First-principles data

Compound  Space group  Method  Remark  Result
Sr2TcO4  I4/mmm  DFT (r2SCAN)  -  maximum local magnetic moment 1.47 μB; volume magnetization μ0M 0.00 T; ferromagnetic stabilization energy relative to the lowest competing magnetic order -320 meV per magnetic atom
Mg5Sc7  Cm  DFT (r2SCAN)  -  maximum local magnetic moment 0.50 μB; volume magnetization μ0M 0.00 T; absolute value of the spin polarization at EF 0.00 %; ferromagnetic stabilization energy relative to the lowest competing magnetic order -5 meV per magnetic atom
Ga2RuNp  Cmcm  DFT (r2SCAN)  the magnetic order is undecided  maximum local magnetic moment 3.22 μB; volume magnetization μ0M 0.57 T; absolute value of the spin polarization at EF 44 %; ferromagnetic stabilization energy relative to the lowest competing magnetic order 3 meV per magnetic atom
Ca2Fe7O11  C2/m  DFT (r2SCAN)  -  maximum local magnetic moment 3.63 μB; volume magnetization μ0M 0.00 T; ferromagnetic stabilization energy relative to the lowest competing magnetic order -115 meV per magnetic atom